First-principles data

Zr3CN2 (space group I4/mmm), neutral N vacancy, 30-atom cell, from the pure elements; MACE-MPA-0 (machine-learned potential); formation enthalpy 3.58 eV
VOCl (space group Pmmn), sheet, 1 layer; r2SCAN+rVV10; ionization energy 5.63 eV